Simulation summary

1. freestanding Hf0.5Zr0.5O2 membrane with (100) faces and 6 cation layers, derived from the monoclinic P21/c polymorph, Hf and Zr in alternate planes, with 1 × (O replaced by 2 F) on each face per 27 Å² cell: HSE06 on r²SCAN+rVV10 geometries (remark: not checked against measurements; the k-mesh can miss a band edge) bulk-referenced EA on the higher-vacuum-level side of the slab 4.56 eV, E_ea relative to the bulk conduction-band edge (face with the lower vacuum energy) 4.44 eV